{"compound": "baddeleyite-type hafnium(IV) oxide", "system": "Cu–Mg complex (Cu_i–Mg_Hf), lowest formation energy configuration for each q", "method": "r2SCAN", "remark": "not checked against measurements", "trace of the relaxation volume tensor for q = +1, E_F at the VBM [Å³]": 4.6, "V_rel (q = +1, E_F = CBM) [Å³]": 5.5, "dE_f/dε_∥ ((001) biaxial strain, tension positive, charge state +1, E_F = E_VBM) [meV/%]": -70, "strain derivative of the defect formation energy under uniaxial tension along [100], charge state +1, Fermi level at the VBM [meV/%]": -61}
{"compound": "Si (elemental silicon)", "system": "H–vacancy complex (H_i–V_Si), lowest formation energy configuration for each q", "method": "HSE06", "remark": "the spin is unsure", "trace of the relaxation volume tensor for q = -1, E_F at the VBM [Å³]": -7.7, "V_rel (q = -1, E_F = CBM) [Å³]": -4.9, "dE_f/dε_∥ ((001) biaxial strain, tension positive, charge state -1, E_F = E_VBM) [meV/%]": 59, "strain derivative of the defect formation energy for uniaxial stress along [110] (tensile strain positive), charge state -1, E_F at the VBM, minimum over defect orientations [meV/%]": -1, "formation energy change per unit tensile strain under [110] uniaxial stress, highest value over orientations, q = -1, E_F at the valence band maximum [meV/%]": 56}
{"compound": "wurtzite GaN", "space_group": "P63mc", "system": "O on N's site next to a vacancy of Ga, in its lowest form at each charge", "method": "DD-r2SCAN", "remark": "not checked against measurements", "trace of the relaxation volume tensor for q = -2, E_F at the VBM [Å³]": 2.4, "V_rel (q = -2, E_F = CBM) [Å³]": -9.7, "dE_f/dε_∥ ((001) biaxial strain, tension positive, charge state -2, E_F = E_VBM) [meV/%]": -15, "strain derivative of the defect formation energy for uniaxial stress along [100] (tensile strain positive), charge state -2, E_F at the VBM, minimum over defect orientations [meV/%]": -9, "formation energy change per unit tensile strain under [100] uniaxial stress, highest value over orientations, q = -2, E_F at the valence band maximum [meV/%]": 3}
{"compound": "AlN (aluminium nitride)", "system": "O–Mg complex (O_N–Mg_Al), lowest formation energy configuration for each q", "method": "DD-r2SCAN", "remark": "not checked against measurements", "Ω_rel at q = 0 [Å³]": 2.9, "rate of change of formation energy with (001) in-plane biaxial tensile strain at charge 0 [meV/%]": -83, "lowest slope of formation energy vs. tensile strain among defect orientations, uniaxial stress along [100], charge 0 [meV/%]": -32, "highest slope of formation energy vs. tensile strain among defect orientations, uniaxial stress along [100], charge 0 [meV/%]": -24}
{"compound": "4H-carborundum", "system": "vacancy–Al complex (V_Si–Al_Si), in the lowest-lying minimum on its diffusion path", "method": "r2SCAN", "remark": "a rival form or path lies close; the pair may not be bound; not checked against measurements", "trace of the relaxation volume tensor for q = -1, E_F at the VBM [Å³]": -5.2, "V_rel (q = -1, E_F = CBM) [Å³]": -5.6}
{"compound": "theta-aluminum(III) oxide", "space_group": "C2/m, #12", "system": "vacancy–F complex (V_O–F_O), in the lowest-lying minimum on its diffusion path", "method": "PBEsol", "remark": "not checked against measurements", "trace of the relaxation volume tensor for q = +1, E_F at the VBM [Å³]": -0.8, "V_rel (q = +1, E_F = CBM) [Å³]": 6.4}
{"compound": "beta-Ga2O3", "space_group": "C2/m", "system": "Nb on Ga's site, in its lowest form at each charge", "method": "r2SCAN", "remark": "not checked against measurements", "trace of the relaxation volume tensor for q = +1, E_F at the VBM [Å³]": 6.3, "V_rel (q = +1, E_F = CBM) [Å³]": 13.5}
{"compound": "alpha-quartz SiO2", "space_group": "P3221", "system": "interstitial Cu, in its lowest form at each charge", "method": "DD-r2SCAN", "remark": "not checked against measurements", "trace of the relaxation volume tensor for q = +2, E_F at the VBM [Å³]": 0.5, "V_rel (q = +2, E_F = CBM) [Å³]": 41.8}